Relaxed structures from a DFT study of N on P's site in InAlP2 (P-4m2)

They can include metastable forms and reference structures, such as a clean host or a free molecule. Learned potentials proposed many of the starting structures, and made any amorphous part.

A periodic cell (Al12In12NP23), relaxed in r2SCAN with forces of up to 0.13 eV/Å left:
48
Lattice="-4.0164 -8.0328 -5.6938 4.0164 -8.0328 5.6938 -8.0328 4.0164 5.6938" pbc="T T T"
In -3.997 -7.847 -5.504
Al -2.343 -6.032 -3.054
Al -5.669 -6.027 -3.042
Al -2.002 -10.068 -2.83
P -5.968 -7.986 -1.632
P -2.071 -7.997 -1.633
P -5.953 -4.071 -1.626
P -2.061 -4.063 -1.628
P -1.956 -12.078 -1.476
In -7.998 -8.013 -0.067
In -0.047 -8.033 -0.055
In -7.977 -4.035 -0.053
In -4.021 -8.062 -0.001
In -4.013 -4.011 0.011
In 0.006 -12.234 0.201
P -8.037 -6.034 1.529
P 0.001 -6.022 1.53
P -8.169 -2.039 1.531
P -0.006 -1.996 1.541
N 0.008 -14.061 1.61
P -4.004 -10.051 1.572
P 0.031 -10.051 1.551
P -4.041 -6.045 1.561
P -4.06 -1.999 1.557
Al -2.015 -6.028 2.835
Al -6.115 -2.014 2.819
Al -2.022 -2.005 2.845
Al -6.021 -10.035 2.863
Al -1.976 -10.045 2.858
Al -6.059 -6.057 2.873
P -1.999 -8.029 4.149
P -6.043 -4.02 4.128
P -2.011 -4.019 4.138
P -6.028 0 4.114
P -6.056 -12.014 4.205
P -6.077 -8.065 4.221
P 2.07 -7.986 4.215
In -8.064 0.001 5.632
In -4.011 -8.044 5.704
In 0.001 -7.998 5.714
In -4.028 -4.014 5.688
In -0.008 -4.03 5.703
P -3.996 -1.982 7.215
P -3.971 -6.018 7.252
P 0.136 -6.005 7.29
Al -6.008 -1.995 8.537
Al -5.982 -5.997 8.578
Al -1.949 -5.993 8.56

A periodic cell (Al12In12NP23, charge +2), relaxed in r2SCAN with forces of up to 0.12 eV/Å left:
48
Lattice="-4.0164 -8.0328 -5.6938 4.0164 -8.0328 5.6938 -8.0328 4.0164 5.6938" pbc="T T T"
P -4.078 -8.732 -3.712
N -4.043 -6.962 -3.495
Al -2.324 -6.307 -2.901
Al -2.043 -9.781 -2.779
Al -5.723 -6.269 -2.816
P -2.177 -4.127 -1.767
P -2.127 -11.948 -1.689
P -5.919 -4.124 -1.641
P -6.145 -7.999 -1.283
P -1.941 -7.985 -1.305
In -7.936 -4.061 -0.065
In -3.995 -12.064 0.046
In -4.012 -3.997 0.021
In -4.032 -8.036 0.109
P -8.191 -2.085 1.536
P -3.986 -10.065 1.586
P 0.012 -10.08 1.551
P -8.105 -5.961 1.604
P -4.025 -5.986 1.582
P -0.018 -5.948 1.571
P -4.023 -1.988 1.558
Al -6.018 -10.035 2.791
Al -6.041 -5.987 2.828
Al -6.096 -2.039 2.784
Al -1.998 -10.084 2.874
Al -2.043 -5.995 2.876
Al -2.085 -1.802 2.976
P -5.901 -12.066 4.02
P 1.924 -8.054 4.004
P -5.979 -8.036 4.092
P -2.002 -8.046 4.133
P -6.009 -3.999 4.142
P -1.927 -3.938 4.096
P -6.013 0.009 4.082
In -8.149 -0.48 5.24
In -8.08 -7.62 5.311
In -3.957 -3.992 5.624
In -4.005 -8.09 5.712
In 0.001 -8.041 5.684
In -7.916 -3.992 5.788
In -4.166 0.035 5.838
P 0.23 -6.071 7.238
P -3.92 -6.025 7.177
P -4.022 -2.034 7.246
Al -5.955 -6.079 8.418
Al -1.869 -6.044 8.426
Al -6.006 -1.967 8.488
In -3.994 -4.289 10.946

A periodic cell (Al12In12NP23, charge -2), relaxed in r2SCAN with forces of up to 0.31 eV/Å left:
48
Lattice="-4.0164 -8.0328 -5.6938 4.0164 -8.0328 5.6938 -8.0328 4.0164 5.6938" pbc="T T T"
N -4.012 -5.991 -3.617
Al -2.078 -10.01 -2.876
Al -5.665 -6 -2.813
Al -2.355 -6.001 -2.814
P -2.007 -12.026 -1.615
P -6.01 -8.007 -1.524
P -2.025 -8.028 -1.549
P -6.016 -3.996 -1.511
P -2.021 -3.982 -1.544
In -3.959 -12.065 -0.012
In -0.017 -8.128 0.008
In -8.035 -8.013 -0.001
In -4.004 -8.046 0.026
In -8.068 -3.977 -0.006
In -4.009 -3.954 0.031
In -0.018 -3.881 0.008
In -0.033 -15.503 0.08
In -0.027 -12.592 0.093
P 0.01 -10.242 1.463
P -8.061 -5.998 1.549
P -0.021 -6.007 1.48
P -0.043 -1.776 1.477
P -3.983 -10.056 1.562
P -4.022 -6.003 1.558
P -8.212 -1.985 1.593
P -4.069 -1.958 1.592
Al -1.945 -10.065 2.838
Al -1.998 -6.014 2.831
Al 1.967 -6.018 2.824
Al -6.138 -1.984 2.843
Al -2 -1.954 2.844
Al -5.996 -10.038 2.858
Al -6.045 -6.033 2.854
P -6.041 -12.047 4.128
P -6.046 -8.029 4.143
P -1.984 -8.033 4.126
P 2.006 -8.045 4.074
P -6.039 -4.007 4.134
P -1.983 -3.995 4.124
P -6.035 0.03 4.135
In -4.027 -8.043 5.667
In 0.051 -8.003 5.679
In -4.004 -4.002 5.676
P -3.958 -6.022 7.224
P -4.013 -1.996 7.239
P 0.199 -6.017 7.282
Al -6.035 -6.031 8.492
Al -1.903 -5.994 8.517

A periodic cell (Al12In12NP23, charge -1, atomic moments summing to 0.4 μB), relaxed in r2SCAN with forces of up to 0.19 eV/Å left:
48
Lattice="-4.0164 -8.0328 -5.6938 4.0164 -8.0328 5.6938 -8.0328 4.0164 5.6938" pbc="T T T"
In -4.005 -7.8 -5.482
Al -5.678 -6.023 -3.004
Al -2.349 -6.03 -3.013
Al -2.02 -10.069 -2.836
P -5.983 -7.994 -1.613
P -2.057 -8.007 -1.615
P -5.984 -4.055 -1.6
P -2.053 -4.049 -1.614
P -1.956 -12.072 -1.514
In -3.996 -12.07 0.004
In -4.017 -8.054 0.001
In -0.041 -8.045 -0.032
In -8.02 -4.018 -0.045
In -4.017 -4.003 0.007
In -0.035 -4.001 -0.037
In 0 -12.278 0.22
P 0.013 -10.061 1.548
P -8.05 -6.028 1.535
P -0.013 -6.022 1.534
P -8.175 -2.023 1.549
P -0.018 -1.983 1.539
P -4.01 -10.049 1.569
P -4.034 -6.034 1.563
P -4.055 -1.999 1.563
N -0.001 -14.057 1.698
Al -2.015 -6.027 2.844
Al -6.115 -2.01 2.819
Al -2.014 -2.004 2.848
Al -6.032 -10.039 2.859
Al -1.981 -10.046 2.857
Al -6.063 -6.053 2.862
P -6.049 -4.019 4.126
P -2.007 -4.018 4.146
P -6.04 0.002 4.116
P -6.071 -12.028 4.171
P -6.086 -8.056 4.186
P -2.008 -8.032 4.152
P 2.065 -8.003 4.179
In -3.997 0.016 5.638
In -4.037 -8.046 5.693
In 0.019 -8.008 5.699
In -4.032 -4.016 5.688
P -3.988 -6.022 7.248
P -4.014 -1.989 7.221
P 0.134 -6.019 7.283
Al -1.959 -5.998 8.545
Al -6.025 -2.002 8.537
Al -6.005 -5.998 8.562

A periodic cell (Al12In12NP23, charge +1, atomic moments summing to 0.5 μB), relaxed in r2SCAN with forces of up to 0.10 eV/Å left:
48
Lattice="-4.0164 -8.0328 -5.6938 4.0164 -8.0328 5.6938 -8.0328 4.0164 5.6938" pbc="T T T"
P -4.077 -8.645 -3.683
N -4.033 -6.918 -3.399
Al -2.062 -9.779 -2.791
Al -2.301 -6.286 -2.85
Al -5.729 -6.242 -2.794
P -2.133 -11.951 -1.708
P -2.137 -4.13 -1.746
P -5.926 -4.104 -1.631
P -6.151 -7.989 -1.268
P -1.934 -8.007 -1.291
In -7.971 -4.068 -0.084
In -3.991 -12.063 0.038
In -3.988 -3.991 0
In -4.032 -8.044 0.122
P -0.002 -10.046 1.511
P -0.002 -5.845 1.533
P -8.195 -2.096 1.523
P -4.01 -10.08 1.606
P -8.116 -5.971 1.595
P -4.014 -5.981 1.581
P -4.024 -1.99 1.564
Al -6.057 -10.091 2.813
Al -6.043 -6.005 2.814
Al -6.118 -2.055 2.785
Al -1.994 -10.079 2.858
Al -2.005 -5.974 2.857
Al -2.072 -1.777 2.968
P -5.947 -12.135 4.024
P 1.958 -8.102 3.989
P -6.001 -0.021 4.042
P -5.988 -8.06 4.079
P -1.991 -8.037 4.117
P -6.013 -4.019 4.133
P -1.933 -3.922 4.097
In -8.025 3.231 5.227
In -8.091 -7.6 5.289
In -8.118 0.052 5.44
In -3.965 -4.013 5.626
In -4.003 -8.097 5.697
In 0.038 -8.071 5.652
In -7.915 -3.897 5.785
In -4.188 0.023 5.816
P 0.259 -6.087 7.202
P -3.922 -6.046 7.174
P -4.04 -2.043 7.239
Al -5.996 -6.11 8.406
Al -1.825 -6.076 8.403
Al -6.021 -1.996 8.496

A periodic cell (Al24In24NP47), relaxed in r2SCAN:
96
Lattice="0 8.0328 11.3876 8.0328 -12.0491 0 8.0328 12.0491 0" pbc="T T T"
In 4.02 -4.02 0.005
In 12.056 -4.018 0.004
In 4.025 0.016 0.003
In 12.054 0.018 0.001
In 4.026 4.002 0.005
In 8.038 4.025 0.013
In 12.053 4 0.006
In 8.04 8.079 0
In 8.036 -11.84 0.17
In 8.038 -8.238 0.178
P 4.015 -2.008 1.548
P 8.038 -2.046 1.536
P 12.058 -2.004 1.546
N 8.036 -10.041 1.626
P 8.039 -6.096 1.558
P 3.885 2.009 1.563
P 8.036 2.001 1.552
P 12.187 2.006 1.564
P 4.016 6.02 1.552
P 12.058 6.019 1.553
P 8.036 6.056 1.554
P 8.035 10.111 1.551
Al 1.668 2.007 2.662
Al 14.403 2.009 2.662
Al 6.026 -2.018 2.837
Al 10.047 -2.02 2.838
Al 5.963 2.009 2.826
Al 10.106 2.008 2.828
Al 6.022 6.028 2.85
Al 6.033 -6.045 2.857
Al 10.041 -6.046 2.859
Al 10.05 6.032 2.85
Al 6.031 10.057 2.853
Al 10.037 10.056 2.852
P 6.034 -4.026 4.134
P 10.043 -4.027 4.138
P 6.022 0 4.119
P 10.053 -0.002 4.121
P 1.956 0.052 4.075
P 14.116 0.054 4.077
P 1.958 3.956 4.089
P 6.019 4.011 4.137
P 10.064 4.013 4.135
P 14.117 3.959 4.086
P 6.031 8.041 4.141
P 10.051 8.043 4.143
In 3.984 0.032 5.636
In 12.088 0.03 5.64
In 8.037 -8.016 5.705
In 8.037 -4.011 5.695
In 8.036 0.003 5.673
In 3.983 3.984 5.668
In 8.041 4.003 5.681
In 12.096 3.985 5.668
In 4.019 8.031 5.693
In 8.04 8.025 5.693
In 12.062 8.032 5.695
In 8.036 12.039 5.694
P 8.036 -1.998 7.236
P 8.036 1.998 7.24
P 3.992 6.016 7.241
P 8.037 6.01 7.238
P 12.084 6.015 7.24
P 8.04 10.034 7.243
P 4.028 10.061 7.216
P 12.045 10.065 7.216
P 8.037 14.056 7.245
P 8.041 -6.012 7.257
P 4.027 1.99 7.256
P 12.046 1.99 7.256
Al 6.022 -1.996 8.536
Al 10.049 -1.995 8.534
Al 6.019 6.008 8.531
Al 10.055 6.006 8.53
Al 6.026 10.043 8.533
Al 10.049 10.04 8.538
Al 6.029 14.057 8.546
Al 10.042 14.055 8.546
Al 6.048 1.974 8.567
Al 10.022 1.973 8.566
Al 1.992 6.055 8.579
Al 14.083 6.053 8.574
P 2.013 4.023 9.837
P 6.025 3.999 9.832
P 10.051 3.998 9.832
P 14.066 4.025 9.838
P 6.021 8.028 9.824
P 10.055 8.023 9.826
P 6.034 12.045 9.841
P 10.045 12.044 9.843
P 6.076 -0.041 9.901
P 10.004 -0.041 9.902
P 1.973 8.085 9.893
P 14.104 8.082 9.889
In 8.039 3.96 11.375
In 8.037 8.017 11.379

A periodic cell (Al24In24NP47, charge -2), relaxed in r2SCAN:
96
Lattice="0 8.0328 11.3876 8.0328 -12.0491 0 8.0328 12.0491 0" pbc="T T T"
In 8.038 -4.161 0.017
In 4.024 -4.022 0.003
In 12.05 -4.021 0.004
In 3.986 0.026 0.01
In 8.039 -0.029 0.003
In 12.092 0.027 0.007
In 3.985 3.981 0.003
In 12.098 3.983 0
In 8.033 8.168 0.009
In 8.032 -11.499 0.076
In 8.038 -8.6 0.095
P 8.039 -6.253 1.472
P 8.036 -2.077 1.524
P 4.007 -2.007 1.548
P 12.063 -2.005 1.547
P 8.039 2.001 1.546
P 4.008 6.01 1.547
P 12.069 6.01 1.548
P 8.036 6.079 1.517
P 8.034 10.259 1.465
P 3.855 2.006 1.607
P 12.222 2.006 1.604
N 8.036 -10.027 2.08
Al 6.075 -6.062 2.825
Al 10.001 -6.064 2.825
Al 6.025 -2.026 2.83
Al 10.044 -2.026 2.83
Al 5.957 1.998 2.807
Al 10.117 1.996 2.807
Al 6.027 6.03 2.824
Al 10.044 6.029 2.822
Al 6.07 10.075 2.819
Al 9.997 10.074 2.818
Al 1.657 2.009 2.877
Al 14.416 2.012 2.877
P 6.044 -4.037 4.122
P 10.034 -4.037 4.122
P 6.024 -0.008 4.119
P 10.051 -0.008 4.122
P 6.029 4.007 4.108
P 10.046 4.006 4.106
P 6.043 8.045 4.111
P 10.032 8.043 4.11
P 1.998 -0.002 4.151
P 14.075 -0.003 4.154
P 2 4.01 4.156
P 14.077 4.02 4.158
In 8.039 -8.004 5.716
In 8.038 -4.012 5.704
In 4.01 0.001 5.678
In 8.037 -0.003 5.683
In 12.064 0 5.683
In 4.02 4.008 5.672
In 8.038 3.996 5.669
In 12.057 4.011 5.664
In 4.026 8.024 5.665
In 8.037 8.023 5.683
In 12.05 8.023 5.663
In 8.037 12.02 5.709
P 4.019 2.007 7.237
P 8.038 2.004 7.24
P 12.05 2.011 7.236
P 4.029 6.018 7.228
P 8.037 6.009 7.233
P 12.044 6.015 7.225
P 4.022 10.029 7.223
P 12.047 10.03 7.219
P 8.038 14.051 7.247
P 8.037 -6.01 7.271
P 8.038 -2.002 7.251
P 8.035 10.013 7.261
Al 6.023 1.989 8.55
Al 6.026 6.023 8.543
Al 10.045 6.02 8.543
Al 14.043 6.037 8.549
Al 6.017 10.026 8.543
Al 10.05 10.025 8.541
Al 6.026 14.048 8.545
Al 10.043 14.048 8.549
Al 6.007 -2.014 8.554
Al 10.062 -2.02 8.564
Al 10.049 1.985 8.551
Al 2.026 6.037 8.554
P 6.056 0.001 9.834
P 10.024 0 9.839
P 2.013 4.017 9.837
P 6.035 4.008 9.833
P 10.041 4.005 9.834
P 14.057 4.017 9.833
P 1.999 8.012 9.843
P 14.072 8.019 9.828
P 6.017 12.033 9.844
P 10.062 12.031 9.845
P 6.019 8.028 9.852
P 10.059 8.025 9.851
In 8.039 12.061 11.384

A periodic cell (Al24In24NP47, charge -1, atomic moments summing to 0.5 μB), relaxed in r2SCAN with forces of up to 0.23 eV/Å left:
96
Lattice="0 8.0328 11.3876 8.0328 -12.0491 0 8.0328 12.0491 0" pbc="T T T"
In 4.019 -4.018 0.005
In 12.051 -4.02 0.007
In 4.002 0.023 -0.001
In 4.005 3.991 0
In 8.037 4.022 0.001
In 8.032 8.114 0.002
In 8.03 -11.693 0.146
In 8.038 -8.381 0.155
P 8.035 -6.153 1.512
P 8.034 -2.054 1.525
P 4.014 -2.003 1.545
P 12.055 -2.002 1.543
P 8.034 2.001 1.545
P 4.012 6.013 1.547
P 12.057 6.013 1.546
P 8.033 6.059 1.534
P 8.034 10.168 1.506
P 3.871 2.006 1.58
P 12.197 2.007 1.58
N 8.035 -10.036 1.795
Al 1.668 2.011 2.75
Al 14.398 2.011 2.747
Al 10.02 -6.051 2.84
Al 6.045 -6.049 2.839
Al 6.025 -2.023 2.831
Al 10.041 -2.023 2.83
Al 5.958 2.004 2.815
Al 10.105 2.001 2.814
Al 6.021 6.028 2.835
Al 10.042 6.028 2.832
Al 6.046 10.062 2.833
Al 10.019 10.063 2.831
P 6.034 -4.031 4.129
P 10.038 -4.031 4.13
P 1.973 0.031 4.102
P 6.019 -0.002 4.116
P 10.052 -0.005 4.118
P 14.095 0.029 4.103
P 1.973 3.98 4.111
P 6.017 4.008 4.122
P 10.05 4.007 4.118
P 14.095 3.985 4.11
P 6.032 8.042 4.125
P 10.038 8.042 4.124
In 8.034 -8.008 5.705
In 8.035 -4.009 5.697
In 3.99 0.018 5.652
In 8.035 0.001 5.674
In 12.08 0.014 5.655
In 3.991 3.997 5.666
In 8.035 3.997 5.676
In 12.078 3.996 5.656
In 4.02 8.03 5.684
In 8.035 8.027 5.685
In 12.052 8.029 5.683
In 8.034 12.031 5.694
P 8.037 -1.998 7.238
P 4.021 1.999 7.242
P 8.037 1.997 7.243
P 12.047 2.001 7.239
P 4.004 6.017 7.232
P 8.036 6.01 7.23
P 12.064 6.011 7.226
P 4.02 10.05 7.222
P 8.031 10.028 7.247
P 12.046 10.051 7.218
P 8.034 14.054 7.24
P 8.033 -6.009 7.262
Al 6.018 -2.005 8.544
Al 6.018 6.014 8.53
Al 10.05 6.011 8.53
Al 6.017 10.035 8.535
Al 10.045 10.035 8.533
Al 6.025 14.055 8.54
Al 10.039 14.056 8.541
Al 10.049 -2.007 8.552
Al 6.033 1.979 8.558
Al 10.036 1.977 8.558
Al 2.002 6.05 8.566
Al 14.058 6.048 8.562
P 2.011 4.022 9.837
P 6.026 4.004 9.829
P 10.047 4.001 9.829
P 14.055 4.022 9.834
P 6.018 8.026 9.832
P 10.052 8.025 9.83
P 6.022 12.042 9.837
P 10.051 12.041 9.837
P 6.069 -0.022 9.868
P 10.009 -0.021 9.87
P 1.976 8.05 9.869
P 14.091 8.053 9.86
In 8.036 3.926 11.383
In 8.035 8.015 11.379
In 12.067 8.056 11.384
In 12.07 12.024 11.385

A periodic cell (Al12In12NP23), relaxed in HSE06:
48
Lattice="-4.0164 -8.0328 -5.6938 4.0164 -8.0328 5.6938 -8.0328 4.0164 5.6938" pbc="T T T"
In -3.995 -7.842 -5.506
Al -5.672 -6.026 -3.037
Al -2.342 -6.033 -3.048
Al -2.002 -10.067 -2.833
P -5.968 -7.991 -1.628
P -2.072 -8.003 -1.626
P -5.959 -4.066 -1.619
P -2.063 -4.06 -1.622
P -1.958 -12.078 -1.481
In -7.998 -8.016 -0.064
In -0.043 -8.034 -0.051
In -4.021 -8.054 0
In -7.984 -4.035 -0.047
In -4.016 -4.012 0.011
In 0.01 -12.239 0.195
P 0.024 -10.059 1.547
P -8.034 -6.037 1.528
P -0.002 -6.022 1.529
P -8.163 -2.031 1.525
P -0.008 -1.989 1.538
N 0.007 -14.059 1.616
P -4.006 -10.044 1.564
P -4.036 -6.041 1.559
P -4.057 -2.004 1.551
Al -2.014 -6.028 2.842
Al -6.109 -2.014 2.821
Al -2.021 -2.007 2.845
Al -6.02 -10.036 2.862
Al -1.98 -10.045 2.858
Al -6.055 -6.055 2.872
P -6.044 -4.021 4.13
P -2.01 -4.017 4.143
P -6.028 -0.001 4.118
P -6.051 -12.016 4.201
P -6.068 -8.067 4.217
P -1.999 -8.031 4.151
P 2.066 -7.988 4.213
In -8.063 0.004 5.636
In -4.009 -8.037 5.704
In 0.004 -8.007 5.711
In -4.028 -4.01 5.689
In -0.002 -4.026 5.701
P -3.975 -6.013 7.25
P -3.999 -1.984 7.216
P 0.133 -6.009 7.274
Al -6.01 -1.998 8.539
Al -5.988 -5.999 8.575
Al -1.951 -5.998 8.558

A periodic cell (Al12In12NP23, charge -1, net moment 1 μB), relaxed in HSE06 with forces of up to 0.10 eV/Å left:
48
Lattice="-4.0164 -8.0328 -5.6938 4.0164 -8.0328 5.6938 -8.0328 4.0164 5.6938" pbc="T T T"
In -4.013 -7.791 -5.483
Al -5.676 -6.024 -3
Al -2.35 -6.03 -3.008
Al -2.019 -10.07 -2.836
P -5.992 -7.99 -1.599
P -2.047 -8.009 -1.612
P -5.991 -4.059 -1.592
P -2.046 -4.049 -1.61
P -1.956 -12.073 -1.512
In -4.013 -8.056 -0.005
In -0.041 -8.052 -0.028
In -8.028 -4.011 -0.048
In -4.016 -4 0
In -0.033 -3.995 -0.036
In -0.006 -12.288 0.219
P 0.011 -10.072 1.544
P -8.048 -6.022 1.527
P -4.038 -6.033 1.55
P -0.017 -6.022 1.523
P -8.174 -2.025 1.55
P -0.016 -1.976 1.534
P -4.004 -10.053 1.558
P -4.052 -1.996 1.556
N -0.001 -14.056 1.704
Al -2.018 -6.028 2.841
Al 2.001 -6.018 2.843
Al -6.111 -2.008 2.821
Al -2.012 -1.997 2.849
Al -6.022 -10.041 2.861
Al -1.982 -10.05 2.862
Al 2.024 -10.014 2.87
Al -6.062 -6.057 2.863
P -6.048 -4.02 4.13
P -2.006 -4.016 4.145
P -6.039 0.008 4.12
P -6.082 -12.032 4.176
P -6.09 -8.058 4.194
P -2.004 -8.031 4.158
P 2.068 -8.002 4.18
In -4.001 0.012 5.646
In -4.036 -8.051 5.691
In 0.026 -8.004 5.698
In -4.028 -4.012 5.688
In 0.021 -4.041 5.695
P -3.995 -6.023 7.239
P -4.011 -1.992 7.227
P 0.137 -6.018 7.281
Al -1.96 -5.995 8.538

A periodic cell (Al12In12NP23, charge -2), relaxed in HSE06 with forces of up to 0.25 eV/Å left:
48
Lattice="-4.0164 -8.0328 -5.6938 4.0164 -8.0328 5.6938 -8.0328 4.0164 5.6938" pbc="T T T"
N -4.011 -5.989 -3.608
Al -2.084 -10.014 -2.876
Al -5.662 -5.999 -2.81
Al -2.358 -5.998 -2.809
P -2.002 -12.027 -1.607
P -6.015 -8.01 -1.518
P -2.014 -8.029 -1.549
P -6.016 -3.991 -1.51
P -2.011 -3.977 -1.54
In -3.96 -12.067 -0.014
In -3.998 -8.051 0.022
In -0.021 -8.132 0.018
In -8.041 -8.016 0.004
In -8.069 -3.973 -0.009
In -4.004 -3.947 0.025
In -0.017 -3.877 0.018
In -0.039 -15.492 0.071
In -0.029 -12.602 0.087
P 0.009 -10.26 1.445
P -8.063 -5.994 1.547
P -4.023 -5.999 1.542
P -0.023 -6.007 1.474
P -0.034 -1.758 1.456
P -3.983 -10.059 1.559
P -8.214 -1.985 1.589
P -4.06 -1.956 1.592
Al -1.939 -10.06 2.832
Al -2.001 -6.016 2.831
Al 1.965 -6.018 2.827
Al -6.136 -1.982 2.84
Al -1.985 -1.955 2.839
Al -5.993 -10.041 2.868
Al -6.042 -6.032 2.854
P -6.051 -12.055 4.137
P -1.984 -8.032 4.136
P 2.013 -8.046 4.076
P -6.047 -4.005 4.14
P -1.987 -3.995 4.13
P -6.041 0.034 4.138
P -6.052 -8.026 4.151
In -4.028 -8.043 5.67
In 0.058 -8.005 5.676
In -4.008 -4.005 5.68
P -3.966 -6.024 7.227
P -4.011 -2.001 7.244
P 0.201 -6.022 7.272
Al -6.047 -6.03 8.489
Al -1.901 -5.993 8.511

A periodic cell (Al12In12NP23, charge +2), relaxed in HSE06 with forces of up to 0.11 eV/Å left:
48
Lattice="-4.0164 -8.0328 -5.6938 4.0164 -8.0328 5.6938 -8.0328 4.0164 5.6938" pbc="T T T"
P -4.072 -8.729 -3.713
N -4.037 -6.961 -3.491
Al -2.323 -6.309 -2.889
Al -2.036 -9.78 -2.774
Al -5.719 -6.272 -2.815
P -2.194 -4.125 -1.755
P -2.152 -11.952 -1.682
P -5.915 -4.13 -1.639
P -6.147 -7.999 -1.281
P -1.935 -7.988 -1.297
In -7.927 -4.045 -0.067
In -4.023 -3.999 0.027
In -4.009 -12.065 0.056
In -4.034 -8.038 0.105
P -8.196 -2.089 1.539
P -3.985 -10.062 1.587
P 0.015 -10.088 1.559
P -4.03 -5.994 1.575
P -8.101 -5.942 1.596
P -0.02 -5.944 1.572
P -4.02 -1.986 1.557
Al -6.02 -10.042 2.79
Al -6.04 -5.986 2.833
Al -6.095 -2.037 2.776
Al -1.999 -10.086 2.883
Al -2.05 -5.993 2.876
Al -2.083 -1.799 2.976
P -5.893 -12.074 4.023
P 1.906 -8.051 4.009
P -5.958 -8.041 4.096
P -2.002 -8.043 4.133
P -6.015 -3.994 4.142
P -1.918 -3.935 4.093
P -5.999 0.007 4.085
In -8.145 -0.499 5.221
In -8.078 -7.59 5.283
In -3.955 -4 5.612
In -3.993 -8.098 5.718
In -0.011 -8.038 5.691
In -7.914 -3.997 5.796
In -4.162 0.04 5.843
P 0.229 -6.07 7.244
P -3.925 -6.024 7.162
P -4.019 -2.044 7.227
Al -5.949 -6.079 8.426
Al -1.877 -6.049 8.418
Al -6 -1.967 8.482
In -3.999 -4.281 10.942

A periodic cell (Al12In12NP23, charge +1, net moment 1 μB), relaxed in HSE06 with forces of up to 0.12 eV/Å left:
48
Lattice="-4.0164 -8.0328 -5.6938 4.0164 -8.0328 5.6938 -8.0328 4.0164 5.6938" pbc="T T T"
P -4.073 -8.646 -3.688
N -4.033 -6.922 -3.397
Al -2.059 -9.778 -2.792
Al -2.307 -6.287 -2.843
Al -5.724 -6.248 -2.789
P -2.15 -11.952 -1.699
P -2.139 -4.13 -1.738
P -5.927 -4.111 -1.624
P -6.153 -7.996 -1.266
P -1.93 -8.009 -1.287
In -7.969 -4.054 -0.084
In -3.999 -12.063 0.046
In -3.99 -3.997 0.002
In -4.033 -8.042 0.114
P -0.007 -10.049 1.52
P -0.002 -5.841 1.531
P -8.199 -2.096 1.53
P -4.011 -10.073 1.603
P -8.111 -5.956 1.587
P -4.019 -5.986 1.576
P -4.017 -1.997 1.555
Al -6.058 -10.094 2.814
Al -6.042 -6.002 2.82
Al -6.11 -2.049 2.776
Al -2.001 -10.08 2.87
Al -2.009 -5.971 2.855
Al -2.066 -1.779 2.962
P -5.937 -12.147 4.019
P 1.939 -8.103 3.989
P -5.97 -8.062 4.087
P -1.991 -8.032 4.118
P -6.015 -4.01 4.135
P -1.923 -3.92 4.097
P -6.005 -0.022 4.052
In -8.029 3.261 5.222
In -8.088 -7.577 5.274
In -8.121 0.03 5.427
In -3.96 -4.02 5.618
In -3.989 -8.104 5.704
In 0.028 -8.068 5.659
In -7.914 -3.901 5.792
In -4.188 0.026 5.823
P 0.263 -6.085 7.204
P -3.926 -6.046 7.166
P -4.038 -2.053 7.225
Al -5.994 -6.112 8.407
Al -1.829 -6.088 8.393
Al -6.018 -1.994 8.491

A periodic cell (Al12In12NP23), relaxed in DD-RSH-CAM with forces of up to 0.20 eV/Å left:
48
Lattice="-4.0164 -8.0328 -5.6938 4.0164 -8.0328 5.6938 -8.0328 4.0164 5.6938" pbc="T T T"
In -3.996 -7.847 -5.503
Al -2.343 -6.033 -3.053
Al -5.669 -6.027 -3.042
Al -2.002 -10.069 -2.829
P -5.968 -7.986 -1.638
P -2.071 -7.998 -1.639
P -5.954 -4.072 -1.631
P -2.061 -4.064 -1.634
P -1.956 -12.079 -1.482
In -7.997 -8.012 -0.066
In -0.046 -8.032 -0.054
In -7.976 -4.034 -0.052
In -4.019 -8.062 0
In -4.012 -4.011 0.012
In 0.007 -12.234 0.202
P -8.038 -6.033 1.533
P 0 -6.022 1.534
P -8.17 -2.038 1.535
P -0.007 -1.996 1.545
N 0.007 -14.06 1.614
P 0.03 -10.05 1.555
P -4.004 -10.05 1.576
P -4.042 -6.045 1.565
P -4.061 -1.998 1.561
Al -2.015 -6.028 2.836
Al -6.115 -2.015 2.819
Al -2.022 -2.006 2.845
Al -6.021 -10.035 2.863
Al -1.976 -10.045 2.859
Al -6.06 -6.057 2.874
P -1.999 -8.029 4.143
P -6.043 -4.02 4.122
P -2.011 -4.019 4.132
P -6.028 0 4.109
P -6.056 -12.015 4.199
P -6.077 -8.066 4.215
P 2.07 -7.986 4.21
In -8.063 0.001 5.633
In -4.01 -8.044 5.705
In 0.002 -7.997 5.715
In -4.027 -4.013 5.689
In -0.007 -4.03 5.704
P -3.997 -1.982 7.22
P -3.972 -6.017 7.256
P 0.136 -6.005 7.294
Al -6.008 -1.996 8.537
Al -5.982 -5.998 8.578
Al -1.949 -5.994 8.561

A periodic cell (Al12In12NP23, charge -1, net moment 1 μB), relaxed in DD-RSH-CAM with forces of up to 0.16 eV/Å left:
48
Lattice="-4.0164 -8.0328 -5.6938 4.0164 -8.0328 5.6938 -8.0328 4.0164 5.6938" pbc="T T T"
In -4.012 -7.787 -5.479
Al -5.671 -6.025 -3.004
Al -2.356 -6.03 -3.013
Al -2.019 -10.07 -2.835
P -5.991 -7.988 -1.607
P -2.047 -8.007 -1.62
P -5.992 -4.062 -1.6
P -2.046 -4.05 -1.618
P -1.951 -12.073 -1.515
In -4.013 -8.057 -0.006
In -0.041 -8.053 -0.029
In -8.028 -4.01 -0.049
In -4.016 -4 -0.001
In -0.034 -3.994 -0.037
In -0.005 -12.292 0.223
P 0.011 -10.074 1.549
P -8.049 -6.022 1.532
P -0.016 -6.022 1.528
P -0.015 -1.974 1.539
P -4.004 -10.054 1.564
P -4.038 -6.033 1.556
P -8.178 -2.026 1.557
P -4.053 -1.995 1.563
N -0.001 -14.056 1.703
Al -2.018 -6.028 2.841
Al 2.002 -6.018 2.845
Al -6.112 -2.008 2.82
Al -2.012 -1.996 2.85
Al -1.982 -10.051 2.863
Al -6.022 -10.041 2.863
Al 2.024 -10.014 2.871
Al -6.063 -6.057 2.864
P -6.048 -4.02 4.124
P -2.005 -4.016 4.139
P -6.039 0.008 4.113
P -6.086 -12.032 4.173
P -6.095 -8.058 4.191
P -2.004 -8.031 4.152
P 2.072 -8.001 4.176
In -4 0.013 5.645
In -4.037 -8.053 5.691
In 0.027 -8.002 5.698
In -4.028 -4.012 5.688
In 0.022 -4.042 5.695
P -3.995 -6.024 7.245
P -4.011 -1.992 7.233
P 0.139 -6.018 7.29
Al -1.96 -5.994 8.538
